DFT results

## first TS of the aqueous Ga(OH)2(H2O)-NHGa(OH)2(H2O) + HF reaction (Ga-N bond breaking, cluster model of GaN), 3 further explicit waters, etchant at 1 mol/L, a path on which the metal first binds the new group; at this point: Ga-F forms
B3LYP-D4/C-PCM results
Ga(central)–N(leaving) bond length: 1.963 Å
imaginary frequency magnitude: 97 cm⁻¹
interatomic distance r(Ga-F) for the developing bond: 2.506 Å
forming bond–leaving group bond angle: 79 °

## aqueous GaCl2(H2O)-NHGa(OH)2(H2O), before any attack on the bond shown by the dash
B3LYP-D4/C-PCM results
Ga(central)–N(leaving) bond length: 1.967 Å